Calculated properties

We ran MACE-MPA-0 (machine-learned potential) on a Rb-for-Cs substitution in PdKCsH4 [#119] (1/4 substitution) and found that its substitution energy E_sub is -0.09 eV.

We ran BEEF-vdW on a Ge-for-C substitution (next to 6 Ti) in Ti3Ta2C5 [#166] (1/20 substitution) and found that its substitution energy E_sub is 3.34 eV.

We ran GGA-PBEsol on a Sc-for-Fe substitution (next to 4 Fe and 4 Ge) in inverse Heusler CoFe2Ge (1/16 substitution) and found that its substitution energy E_sub is 0.48 eV.

We ran GGA-PBEsol on a Sb-for-Sn substitution in Sn2Mg2GeO8 [#12] (1/4 substitution) (remark: doubtful: two programs disagree under PBEsol) and found that its substitution energy E_sub is 1.79 eV.

When an Ag-for-Sn substitution in ilmenite-type SnZnO3 (1/8 substitution) is calculated with r²SCAN, the substitution energy E_sub is 6.57 eV.

When La substituting for Y in Mg2YPd3 [P4/mmm] (1 in 4) is calculated with MS0 (remark: doubtful: it includes the strain energy of another functional's geometry), the substitution energy E_sub is 0.65 eV.

We ran GGA-PBEsol on an Al-for-Si substitution in CeSi2 [#141] (1/20 substitution) and found that its substitution energy E_sub is 0.42 eV.

When an As-for-O substitution (4-fold site) in Cu2MgO3 [#59] (1/24 substitution) is calculated with GGA-PBEsol, the substitution energy E_sub is 5.23 eV.

When Bi substituting for Si (site 9 of 10) in Sn3GeSi10 [Cm] (1 in 50) is calculated with SevenNet-0 (machine-learned potential), the substitution energy E_sub is 1.05 eV.

We ran r²SCAN on a Se-for-O substitution (site 2 of 3) in Ta4SrO11 [#182] (1/22 substitution) and found that its substitution energy E_sub is 5.32 eV.

When Tl substituting for Ga (5-fold site) in Ba2CuGa3Al4 [C222] (1 in 9) is calculated with GGA-PBEsol, the substitution energy E_sub is 0.56 eV.

We ran HSE on Ti substituting for Ta in TaIrCoAl [P4mm] (1 in 8) and found that its substitution energy E_sub is -0.28 eV.

When a Hf-for-Mo substitution (site 1 of 2) in MoN [#194] (1/36 substitution) is calculated with r2SCAN+SOC (remark: doubtful), the substitution energy E_sub is -2.31 eV.

When a W-for-Nb substitution in A15 AuNb3 (1/24 substitution) is calculated with GGA-PBEsol, the substitution energy E_sub is 0.63 eV.

When a Hg-for-Zn substitution in Ga2ZnMn [#123] (1/8 substitution) is calculated with WC (remark: doubtful: it includes the strain energy of another functional's geometry), the substitution energy E_sub is 0.38 eV.

We ran r²SCAN on Au substituting for As in CdAs2 [I4122] (1 in 16) and found that its substitution energy E_sub is 1.35 eV.

We ran HSE on Y substituting for Nb in ilmenite-type LiNbO3 [R-3] (1 in 8) and found that its substitution energy E_sub is 2.77 eV.

We ran GGA-PBEsol on a Pb-for-Al substitution in Al2GaBP4 [#38] (1/8 substitution) and found that its substitution energy E_sub is 2.58 eV.

We ran N12 on a Nb-for-W substitution in WY2O6 [#136] (1/4 substitution) (remark: doubtful: it includes the strain energy of another functional's geometry) and found that its substitution energy E_sub is 0.21 eV.

We ran TM on Rh substituting for Cu (site 1 of 2) in Cu3AsSe4 [I-42m] (1 in 12) (remark: doubtful: it includes the strain energy of another functional's geometry) and found that its substitution energy E_sub is 0.65 eV.

When a Mo-for-Fe substitution (next to 8 Fe) in gupeiite (Fe3Si) (1/24 substitution) is calculated with PET-OMat-S (machine-learned potential), the substitution energy E_sub is 0.34 eV.

When Cl substituting for S in Zr2S [P-3m1] (1 in 9) is calculated with GGA-PBEsol (remark: doubtful), the substitution energy E_sub is 1.85 eV.

When a Zr-for-Cu substitution in CuBS2 [#122] (1/10 substitution) is calculated with r2SCAN+D3(BJ), the substitution energy E_sub is 2.22 eV.

When a Lu-for-Y substitution in TaYN2 [#166] (1/7 substitution) is calculated with rev-vdW-DF2 (remark: doubtful: it includes the strain energy of another functional's geometry), the substitution energy E_sub is -0.09 eV.